First-principles data

rhombohedral Cd2HfTiO6 [R3] / r2SCAN meta-GGA (remark: doubtful: it includes the strain energy of another functional's geometry) / ΔH_mix relative to CdHfO3 (R3c) and CdTiO3 (R3c) 6.461 meV/atom